* TaTe₂(201̄) on Cu₂ZnSiS₄(010): r2SCAN+rVV10 with HSE06 band edges (remark: this method failed a lab check: a barrier's change between two metals on one substrate) electron barrier 1.99 eV, hole barrier 0.71 eV
* WSi₂/InAlAs₂(110) stack: r2SCAN with HSE06 band edges (remark: this method failed a lab check: a barrier's change between two contacts on one III–V crystal; this method failed a lab check: a barrier's change between two nitrides or other such compounds on Si or Ge) electron barrier 0.38 eV, hole barrier 0.98 eV
* Fm-3m TbAs(100) on Pnma BaBr2(001): r2SCAN+rVV10 with HSE06 band edges (remark: this method failed a lab check: a barrier's change between two metals on one substrate; 4f levels left out) electron barrier 2.03 eV, hole barrier 3.16 eV
* TaO₂(100) on Cu₂CdGeSe₄(103): r2SCAN+rVV10 with HSE06 band edges (remark: this method failed a lab check: a barrier's change between two metals on one substrate) electron barrier -0.18 eV, hole barrier 1.00 eV
* amorphous Ga₀.₈Nb₀.₂O₁.₇/4H-SiC interface: r2SCAN with hybrid band edges (remark: a learned potential made the glass; this method failed a lab check: barrier for electrons) electron barrier -0.363 eV
* Ge in place of Si at the interface of CoSi2(111) on Si(111), type A, 1.95×10¹⁴ per cm²: HSE06 (remark: an idealized interface; the same calculation in r2SCAN failed its lab check) electron barrier 0.31 eV, hole barrier 0.85 eV
* ScAl₃/6H-SiC(0001) stack: r2SCAN with HSE06 band edges (remark: this method failed its lab check) electron barrier 0.54 eV, hole barrier 2.37 eV
* Pd/In₂AsP(001) stack: r2SCAN with HSE06 band edges (remark: this method failed a lab check: a barrier's change between two contacts on one III–V crystal; this method failed a lab check: a barrier's change between two nitrides or other such compounds on Si or Ge) electron barrier -0.11 eV, hole barrier 0.86 eV
* Nb₃Sn(110) on La₂Hf₂O₇(110): r2SCAN+rVV10 with HSE06 band edges (remark: this method failed a lab check: a barrier's change between two metals on one substrate) electron barrier 1.74 eV, hole barrier 4.17 eV
* amorphous Al₀.₅Ga₀.₅O₁.₀₉N₀.₂₇/Ge interface: r2SCAN with hybrid band edges (remark: a learned potential made the glass; this method failed its lab check) electron barrier 0.91 eV, hole barrier 3.332 eV
* HfSi₂/GaSb(001) stack: r2SCAN with HSE06 band edges (remark: this method failed a lab check: a barrier's change between two contacts on one III–V crystal; this method failed a lab check: a barrier's change between two nitrides or other such compounds on Si or Ge) electron barrier 0.20 eV, hole barrier 0.34 eV
* Pt(001) bonded to Sn-terminated CaSnO₃(010): r2SCAN+rVV10 with HSE06 band edges electron barrier 2.01 eV
* V₄As₃/AlSb(001) stack: r2SCAN with HSE06 band edges (remark: this method failed its lab check) electron barrier 1.10 eV, hole barrier 0.47 eV
* TaN(112̄0) [P6̄2m] on TiO₂(100) [P4₂/mnm]: r2SCAN+rVV10 with HSE06 band edges (remark: this method failed a lab check: a barrier's change between two metals on one substrate) electron barrier 0.55 eV, hole barrier 2.83 eV
* amorphous La₀.₉Hf₀.₁O₁.₅₅/Si interface: r2SCAN with hybrid band edges (remark: a learned potential made the glass; this method failed its lab check) electron barrier 1.825 eV, hole barrier 2.216 eV
* Ru/F-terminated diamond(110) stack: r2SCAN with HSE06 band edges (remark: this method failed its lab check) electron barrier 1.29 eV, hole barrier 4.01 eV
* TiS₂/1L ZrS₂ contact: r2SCAN+rVV10 with HSE06 band edges (remark: this method failed a lab check: a barrier's change between two contacts, against spectra) electron barrier 0.863 eV, hole barrier 1.123 eV
* GdB₆/4H-SiC(0001) stack: r2SCAN with HSE06 band edges (remark: this method failed its lab check; 4f levels left out) electron barrier 0.37 eV, hole barrier 2.77 eV
* P63/mmc Ti(10-11) on F-43m ZnSe(110): r2SCAN+rVV10 with HSE06 band edges (remark: this method failed a lab check: a barrier's change between two metals on one substrate) electron barrier 0.33 eV, hole barrier 2.01 eV
* Ni₂Si/Si(001) stack, with segregated Al: r2SCAN with HSE06 band edges (remark: this method failed its lab check) electron barrier 0.58 eV, hole barrier 0.54 eV
* TiSi2 on AlSb(110): r2SCAN with HSE06 band edges (remark: this method failed a lab check: a barrier's change between two contacts on one III–V crystal; this method failed a lab check: a barrier's change between two nitrides or other such compounds on Si or Ge) electron barrier 0.94 eV, hole barrier 0.63 eV
* Cu(111)/1L α-In₂Se₃ (octahedral In down) contact: r2SCAN+rVV10 with HSE06 band edges (remark: this method failed a lab check: a barrier's change between two contacts, against spectra) electron barrier -0.468 eV, hole barrier 2.006 eV
* YSn₃/GaAs(001) stack: r2SCAN with HSE06 band edges (remark: this method failed its lab check) electron barrier 0.44 eV, hole barrier 0.79 eV
* TiN(110)/1L MoSSe (Se side down) contact: r2SCAN+rVV10 with HSE06 band edges (remark: this method failed a lab check: a barrier's change between two contacts, against spectra) electron barrier 0.494 eV, hole barrier 1.453 eV
* Ti2N on O-terminated diamond(111): r2SCAN with HSE06 band edges (remark: this method failed its lab check) electron barrier 3.16 eV, hole barrier 2.14 eV
* MoNi₃/Si(110) stack: r2SCAN with HSE06 band edges (remark: this method failed its lab check) electron barrier 0.47 eV, hole barrier 0.65 eV
* Rh(001) bonded to CaTiO₃(001): r2SCAN+rVV10 with HSE06 band edges electron barrier 0.59 eV
* W(111)/1L PdS₂ contact: r2SCAN+rVV10 with HSE06 band edges (remark: the sheet didn't stay whole; this method failed a lab check: a barrier's change between two contacts, against spectra) electron barrier 1.188 eV, hole barrier 1.049 eV
* P-6m2 NbN(10-11) on R-3m Sr2NI(10-14): r2SCAN+rVV10 with HSE06 band edges (remark: this method failed a lab check: a barrier's change between two metals on one substrate) electron barrier 0.34 eV, hole barrier 2.46 eV
* Fm-3m Pd(111) on P63/mmc GaSe(0001): r2SCAN+rVV10 with HSE06 band edges (remark: this method failed a lab check: a barrier's change between two metals on one substrate) electron barrier 0.90 eV, hole barrier 0.89 eV
* PdSn₃/β-Ga₂O₃(100) stack: r2SCAN with HSE06 band edges (remark: this method failed its lab check) electron barrier 0.45 eV, hole barrier 3.73 eV
* ZrSi/α-Ga₂O₃(112̄0) stack: r2SCAN with HSE06 band edges (remark: this method failed its lab check) electron barrier 0.43 eV, hole barrier 4.20 eV